Q: What does r2SCAN give for the (110) face of B2 cobalt aluminide (slab thickness = 10.1 Å)?
A: The work function is 4.92 eV.